Relaxed structures from a DFT study of Fe on In's site at the In core of the 30° Shockley partial in InP (F-43m)

They can include metastable forms and reference structures, such as a clean host or a free molecule. Learned potentials proposed many of the starting structures, and made any amorphous part.

The defect in the perfect supercell (FeIn287P288, net moment 5 μB), relaxed in r2SCAN:
576
Lattice="21.7031 -20.4618 0 21.7031 20.4618 0 0 0 16.707" pbc="T T T"
P 21.703 -17.906 -0.001
In 24.115 -17.051 -0.001
P 16.881 -14.498 -0.001
P 24.118 -14.493 -0.001
In 19.292 -13.643 -0.001
In 26.53 -13.639 -0.001
P 12.058 -11.086 0
P 19.294 -11.085 0
P 26.534 -11.081 -0.002
In 14.469 -10.233 0
In 21.705 -10.231 0
P 14.47 -7.674 0
P 21.708 -7.672 0
In 9.645 -6.822 0
In 16.881 -6.821 0
In 24.121 -6.821 -0.001
P 9.645 -4.264 0
P 16.88 -4.262 0
P 24.116 -4.263 0
P 38.575 -4.267 -0.002
In 4.821 -3.411 0
In 12.057 -3.41 0
In 19.292 -3.409 0
In 26.528 -3.411 -0.001
P 4.822 -0.853 0
P 12.057 -0.852 0
P 19.291 -0.85 0
P 26.526 -0.853 0
P 40.991 -0.857 0
In 7.234 0.001 -0.001
In 14.468 0.002 0
In 21.703 0.001 0
In 28.939 -0.003 -0.001
P 36.172 2.549 -0.002
P 7.235 2.559 0
P 14.468 2.56 0
P 21.702 2.559 0
P 28.938 2.555 0
In 9.646 3.414 -0.001
In 16.878 3.416 0
In 24.114 3.41 0
In 31.351 3.403 0
In 38.583 3.405 -0.001
P 9.648 5.973 0
P 16.877 5.975 -0.001
P 24.114 5.968 0
P 31.35 5.962 0
In 19.29 6.823 0
In 26.526 6.819 0
In 33.761 6.817 0
P 19.289 9.38 0
P 26.525 9.377 0
In 21.7 10.231 0
In 28.937 10.228 0
P 21.696 12.789 -0.001
P 28.935 12.786 0
In 24.109 13.64 0
P 24.112 16.198 0
In 21.7 20.46 -0.001
In 34.972 -6.825 2.043
In 20.498 -17.052 2.088
P 20.5 -14.494 2.088
P 27.732 -14.494 2.088
In 15.675 -13.644 2.087
In 22.911 -13.64 2.087
P 15.676 -11.086 2.088
P 22.913 -11.082 2.087
P 30.144 -11.083 2.088
In 10.852 -10.233 2.088
In 18.087 -10.232 2.088
In 25.326 -10.229 2.087
P 10.851 -7.675 2.089
P 18.089 -7.673 2.088
P 25.337 -7.672 2.083
P 32.56 -7.675 2.083
In 13.263 -6.822 2.089
In 20.501 -6.82 2.088
In 27.753 -6.821 2.079
P 6.027 -4.265 2.088
P 13.263 -4.263 2.088
P 20.498 -4.261 2.089
P 27.738 -4.264 2.086
P 34.969 -4.268 2.083
In 8.439 -3.411 2.088
In 15.674 -3.41 2.088
In 22.91 -3.41 2.088
In 30.15 -3.416 2.084
In 37.377 -3.412 2.088
P 1.203 -0.854 2.087
P 8.439 -0.853 2.088
P 15.674 -0.851 2.088
P 22.909 -0.852 2.089
P 30.146 -0.858 2.086
P 37.378 -0.854 2.088
In 3.615 -0.001 2.088
In 10.851 0.001 2.088
In 18.085 0.004 2.089
In 25.321 -0.001 2.089
In 32.563 -0.021 2.079
In 39.788 -0.001 2.088
P 32.559 2.541 2.084
P 3.616 2.557 2.088
P 10.851 2.56 2.087
P 18.084 2.562 2.089
P 25.32 2.557 2.089
P 39.79 2.557 2.088
In 6.028 3.41 2.088
In 13.262 3.415 2.087
In 20.496 3.412 2.089
In 27.732 3.408 2.088
In 34.967 3.404 2.087
P 13.261 5.974 2.086
P 20.495 5.97 2.089
P 27.731 5.966 2.089
P 34.967 5.963 2.087
In 8.44 6.822 2.088
In 15.666 6.841 2.079
In 22.907 6.821 2.089
In 30.144 6.816 2.088
P 15.66 9.405 2.07
P 22.906 9.379 2.089
P 30.143 9.375 2.089
In 10.852 10.232 2.088
In 18.077 10.237 2.084
In 25.318 10.23 2.089
P 18.056 12.793 2.07
P 25.315 12.788 2.089
In 20.475 13.641 2.079
In 27.728 13.639 2.089
P 20.491 16.198 2.086
In 22.904 17.05 2.087
P 21.703 -17.904 4.176
In 24.115 -17.052 4.176
P 16.882 -14.494 4.176
P 24.115 -14.494 4.176
In 19.294 -13.641 4.176
In 26.527 -13.641 4.176
P 12.058 -11.087 4.176
P 19.295 -11.083 4.176
P 26.528 -11.084 4.176
In 14.47 -10.232 4.176
In 21.707 -10.23 4.176
In 28.94 -10.232 4.176
P 14.47 -7.674 4.177
P 21.711 -7.672 4.175
P 28.944 -7.674 4.175
In 9.643 -6.823 4.177
In 16.883 -6.82 4.177
In 24.125 -6.821 4.173
In 31.356 -6.822 4.173
P 9.645 -4.264 4.177
P 16.881 -4.262 4.177
P 24.119 -4.263 4.176
P 31.352 -4.265 4.176
P 38.582 -4.263 4.177
In 4.82 -3.413 4.176
In 12.056 -3.41 4.177
In 19.292 -3.408 4.178
In 26.531 -3.413 4.175
In 33.764 -3.417 4.173
P 4.821 -0.854 4.176
P 12.056 -0.852 4.176
P 26.529 -0.855 4.176
P 33.764 -0.859 4.175
P 40.994 -0.853 4.177
P 19.291 -0.849 4.178
In -0.001 0 4.177
In 7.233 -0.001 4.176
In 14.468 0.003 4.176
In 21.703 0.001 4.178
In 28.942 -0.004 4.175
In 36.173 -0.002 4.176
P 7.233 2.557 4.176
P 14.467 2.561 4.176
P 21.702 2.56 4.178
P 28.94 2.554 4.176
P 36.173 2.556 4.176
In 9.645 3.41 4.176
In 16.876 3.421 4.174
In 24.114 3.41 4.178
In 31.354 3.4 4.173
In 38.584 3.41 4.176
P 9.645 5.968 4.177
P 16.872 5.982 4.17
P 24.113 5.969 4.178
P 31.352 5.96 4.175
In 12.056 6.822 4.177
In 19.287 6.825 4.175
In 26.525 6.819 4.178
In 33.762 6.817 4.176
P 12.056 9.379 4.176
P 19.284 9.383 4.173
P 26.524 9.377 4.178
In 14.466 10.237 4.173
In 21.697 10.233 4.175
In 28.937 10.227 4.178
P 14.46 12.794 4.157
P 21.687 12.791 4.17
P 28.934 12.786 4.178
In 16.873 13.641 4.173
In 24.103 13.64 4.174
P 24.11 16.198 4.176
In 19.289 17.051 4.177
In 20.498 -17.052 6.265
P 20.499 -14.494 6.265
P 27.732 -14.495 6.265
In 15.676 -13.642 6.265
In 22.91 -13.641 6.265
P 15.677 -11.084 6.265
P 22.911 -11.083 6.265
P 30.144 -11.084 6.265
In 10.852 -10.234 6.265
In 18.089 -10.23 6.265
In 25.323 -10.231 6.265
P 10.851 -7.676 6.265
P 18.092 -7.672 6.265
P 25.326 -7.673 6.265
P 32.556 -7.675 6.265
In 13.263 -6.822 6.265
In 20.505 -6.82 6.265
In 27.738 -6.822 6.265
In 34.966 -6.821 6.265
P 6.025 -4.265 6.265
P 13.263 -4.263 6.265
P 20.5 -4.261 6.265
P 27.735 -4.264 6.265
P 34.968 -4.265 6.265
In 8.437 -3.412 6.265
In 15.674 -3.409 6.265
In 22.913 -3.411 6.265
In 30.147 -3.413 6.265
In 37.378 -3.411 6.265
P 1.205 -0.853 6.265
P 8.438 -0.854 6.265
P 22.911 -0.853 6.265
P 30.146 -0.856 6.265
P 37.378 -0.853 6.265
P 15.673 -0.85 6.265
In 3.616 -0.001 6.265
In 10.85 -0.001 6.265
In 18.083 0.008 6.265
In 25.323 -0.002 6.265
In 32.558 -0.006 6.265
In 39.789 0 6.265
P 3.617 2.557 6.265
P 10.85 2.557 6.265
P 18.08 2.568 6.265
P 25.322 2.556 6.265
P 32.558 2.552 6.265
P 39.79 2.558 6.265
In 6.028 3.41 6.265
In 13.261 3.412 6.265
In 20.494 3.415 6.265
In 27.734 3.407 6.265
In 34.968 3.408 6.265
P 13.261 5.969 6.265
P 20.491 5.973 6.265
P 27.733 5.965 6.265
P 34.968 5.966 6.265
In 8.44 6.82 6.265
In 15.671 6.827 6.265
In 22.905 6.823 6.265
In 30.146 6.813 6.265
P 15.668 9.386 6.265
P 22.902 9.381 6.265
P 30.144 9.372 6.265
In 10.852 10.23 6.265
In 18.081 10.234 6.265
In 25.315 10.231 6.265
P 18.076 12.791 6.265
P 25.309 12.789 6.265
In 20.489 13.642 6.265
In 27.724 13.639 6.265
P 20.495 16.199 6.265
In 22.906 17.051 6.265
P 21.703 -17.904 8.354
In 24.115 -17.052 8.354
P 16.882 -14.494 8.354
P 24.115 -14.494 8.354
In 19.294 -13.641 8.354
In 26.527 -13.641 8.354
P 12.058 -11.087 8.354
P 19.295 -11.083 8.354
P 26.528 -11.084 8.354
In 14.47 -10.232 8.354
In 21.707 -10.23 8.354
In 28.94 -10.232 8.354
P 14.47 -7.674 8.353
P 21.711 -7.672 8.355
P 28.944 -7.674 8.355
In 9.643 -6.823 8.353
In 16.883 -6.82 8.353
In 24.125 -6.821 8.357
In 31.356 -6.822 8.357
P 9.645 -4.264 8.353
P 16.881 -4.262 8.353
P 24.119 -4.263 8.354
P 31.352 -4.265 8.354
P 38.582 -4.263 8.354
In 4.82 -3.413 8.354
In 12.056 -3.41 8.353
In 19.292 -3.408 8.352
In 26.531 -3.413 8.355
In 33.764 -3.417 8.357
P 4.821 -0.854 8.354
P 12.056 -0.852 8.354
P 26.529 -0.855 8.354
P 33.764 -0.859 8.355
P 40.994 -0.853 8.353
P 19.291 -0.849 8.352
In -0.001 0 8.354
In 7.233 -0.001 8.354
In 14.468 0.003 8.354
In 21.703 0.001 8.352
In 28.942 -0.004 8.355
In 36.173 -0.002 8.354
P 7.233 2.557 8.354
P 14.467 2.561 8.354
P 21.702 2.559 8.352
P 28.94 2.554 8.354
P 36.173 2.556 8.354
In 9.645 3.41 8.354
In 16.876 3.421 8.356
In 24.114 3.41 8.352
In 31.354 3.4 8.357
In 38.584 3.41 8.354
P 9.645 5.968 8.353
P 16.872 5.982 8.36
P 24.113 5.969 8.352
P 31.352 5.96 8.355
In 12.056 6.822 8.354
In 19.287 6.826 8.355
In 26.525 6.819 8.352
In 33.762 6.817 8.354
P 12.056 9.379 8.354
P 19.283 9.384 8.357
P 26.524 9.377 8.352
In 14.466 10.237 8.357
In 21.696 10.233 8.355
In 28.937 10.227 8.352
P 14.46 12.794 8.373
P 21.687 12.791 8.36
P 28.934 12.786 8.352
In 16.873 13.641 8.358
In 24.103 13.64 8.356
P 24.11 16.198 8.354
In 19.289 17.051 8.354
In 20.498 -17.052 10.442
P 20.5 -14.494 10.442
P 27.732 -14.494 10.442
In 15.675 -13.644 10.442
In 22.911 -13.64 10.442
P 15.676 -11.086 10.442
P 22.913 -11.082 10.443
P 30.144 -11.083 10.442
In 10.852 -10.233 10.442
In 18.087 -10.232 10.442
In 25.326 -10.229 10.443
P 10.851 -7.675 10.441
P 18.089 -7.673 10.442
P 25.337 -7.672 10.447
P 32.56 -7.674 10.447
In 13.263 -6.822 10.441
In 20.501 -6.82 10.442
P 6.027 -4.265 10.442
P 13.263 -4.263 10.442
P 20.498 -4.261 10.441
P 27.738 -4.264 10.444
P 34.969 -4.268 10.447
In 8.439 -3.411 10.442
In 15.674 -3.41 10.441
In 22.91 -3.41 10.442
In 30.15 -3.416 10.446
In 37.377 -3.412 10.443
P 1.203 -0.854 10.443
P 8.439 -0.853 10.442
P 15.674 -0.851 10.442
P 22.909 -0.852 10.441
P 30.146 -0.858 10.444
P 37.378 -0.854 10.442
In 3.615 -0.001 10.442
In 10.851 0.001 10.442
In 18.085 0.004 10.441
In 25.321 -0.001 10.441
In 39.788 -0.001 10.442
P 32.559 2.541 10.447
P 3.616 2.557 10.442
P 10.851 2.56 10.443
P 18.084 2.562 10.441
P 25.32 2.557 10.441
P 39.79 2.557 10.442
In 6.028 3.41 10.442
In 13.262 3.415 10.443
In 20.496 3.412 10.441
In 27.732 3.408 10.442
In 34.967 3.404 10.444
P 13.261 5.974 10.444
P 20.495 5.97 10.441
P 27.732 5.966 10.441
P 34.967 5.963 10.443
In 8.44 6.822 10.442
In 22.907 6.821 10.441
In 30.144 6.816 10.442
P 22.906 9.379 10.441
P 30.143 9.375 10.441
In 10.852 10.232 10.443
In 18.077 10.237 10.446
In 25.318 10.23 10.441
P 25.315 12.788 10.442
In 27.728 13.639 10.441
P 20.491 16.198 10.444
In 22.904 17.05 10.443
In 27.753 -6.821 10.451
In 34.972 -6.825 10.487
In 32.563 -0.021 10.452
In 15.666 6.841 10.451
P 15.66 9.404 10.46
P 18.056 12.793 10.461
In 20.476 13.641 10.451
P 21.703 -17.906 12.531
In 24.115 -17.051 12.531
P 16.881 -14.498 12.531
P 24.118 -14.493 12.531
In 19.292 -13.643 12.531
In 26.53 -13.639 12.531
P 12.058 -11.086 12.53
P 19.294 -11.085 12.53
P 26.534 -11.081 12.532
In 14.469 -10.233 12.53
In 21.705 -10.231 12.53
In 28.946 -10.227 12.533
P 14.47 -7.674 12.53
P 21.708 -7.672 12.53
P 28.971 -7.67 12.542
In 9.645 -6.822 12.53
In 16.881 -6.821 12.53
In 24.121 -6.821 12.531
P 9.645 -4.264 12.53
P 16.88 -4.262 12.53
P 24.116 -4.263 12.53
P 31.355 -4.268 12.535
P 38.575 -4.267 12.532
In 4.821 -3.411 12.53
In 12.057 -3.41 12.53
In 19.292 -3.409 12.53
In 26.528 -3.411 12.531
P 4.822 -0.853 12.53
P 12.057 -0.852 12.53
P 19.291 -0.85 12.53
P 26.526 -0.853 12.53
P 33.768 -0.886 12.542
P 40.991 -0.857 12.53
In 7.234 0.001 12.53
In 14.468 0.002 12.53
In 21.703 0.001 12.53
In 28.939 -0.003 12.531
In 36.171 -0.01 12.533
P 36.172 2.549 12.532
P 7.235 2.559 12.53
P 14.468 2.56 12.53
P 21.702 2.559 12.53
P 28.938 2.555 12.53
In 9.646 3.414 12.531
In 16.878 3.416 12.53
In 24.114 3.41 12.53
In 31.351 3.403 12.53
In 38.583 3.405 12.531
P 9.648 5.973 12.53
P 16.877 5.975 12.531
P 24.114 5.968 12.53
P 31.35 5.962 12.53
In 12.058 6.829 12.532
In 19.29 6.823 12.53
In 26.526 6.819 12.53
In 33.761 6.817 12.53
P 12.058 9.387 12.532
P 19.289 9.38 12.53
P 26.525 9.377 12.53
In 21.7 10.231 12.53
In 28.937 10.228 12.53
P 21.696 12.789 12.531
P 28.935 12.786 12.53
In 24.109 13.64 12.53
P 24.112 16.198 12.53
In 19.284 17.048 12.533
In 21.7 20.46 12.531
In 31.394 -6.825 12.56
In 33.779 -3.453 12.56
In 14.455 10.279 12.552
In 16.83 13.638 12.552
P 14.381 12.851 12.676
In 20.492 -17.059 14.619
P 20.497 -14.499 14.618
P 27.743 -14.484 14.618
In 15.675 -13.644 14.618
In 22.908 -13.643 14.618
P 15.676 -11.086 14.618
P 22.911 -11.084 14.618
P 30.168 -11.06 14.618
In 10.852 -10.233 14.619
In 18.087 -10.232 14.618
In 25.324 -10.231 14.618
In 32.581 -10.185 14.619
P 10.851 -7.675 14.619
P 18.088 -7.673 14.618
P 25.329 -7.673 14.619
P 32.728 -7.613 14.619
In 13.263 -6.822 14.618
In 20.501 -6.82 14.618
In 27.743 -6.822 14.618
Fe 34.967 -6.821 14.618
P 34.967 -4.447 14.619
P 6.027 -4.264 14.618
P 13.263 -4.263 14.618
P 20.498 -4.262 14.618
P 27.734 -4.264 14.618
In 37.343 -3.451 14.619
In 8.439 -3.411 14.618
In 15.674 -3.41 14.618
In 22.91 -3.41 14.618
In 30.146 -3.413 14.618
P 1.206 -0.852 14.619
P 8.44 -0.853 14.618
P 15.674 -0.851 14.618
P 22.909 -0.852 14.618
P 30.144 -0.855 14.619
P 37.364 -0.885 14.619
In 3.618 0.002 14.618
In 10.851 0.001 14.618
In 18.085 0.003 14.618
In 25.321 0 14.618
In 32.559 -0.011 14.619
In 39.776 -0.018 14.619
P 32.557 2.548 14.619
P 39.784 2.543 14.619
P 3.621 2.561 14.618
P 10.851 2.559 14.618
P 18.084 2.562 14.618
P 25.32 2.557 14.619
In 6.033 3.418 14.618
In 13.262 3.413 14.618
In 20.497 3.412 14.619
In 27.732 3.409 14.619
In 34.967 3.405 14.619
P 13.262 5.971 14.618
P 20.496 5.969 14.619
P 27.731 5.966 14.619
P 34.967 5.963 14.619
In 8.453 6.838 14.618
In 15.671 6.83 14.619
In 22.908 6.821 14.619
In 30.144 6.816 14.619
P 15.671 9.388 14.619
P 22.907 9.378 14.619
P 30.143 9.375 14.619
In 18.083 10.233 14.619
In 25.319 10.23 14.619
P 18.075 12.789 14.619
P 25.316 12.788 14.619
In 20.487 13.641 14.619
In 27.729 13.639 14.619
P 20.495 16.198 14.619
In 22.906 17.052 14.619
P 14.381 12.85 16.561
In 28.946 -10.227 16.704
P 28.971 -7.67 16.695
In 31.394 -6.825 16.678
P 31.355 -4.268 16.702
In 33.779 -3.453 16.678
P 33.768 -0.886 16.695
In 36.171 -0.01 16.704
In 12.058 6.829 16.705
P 12.058 9.387 16.705
In 14.455 10.278 16.685
In 16.83 13.638 16.685
In 19.284 17.048 16.705
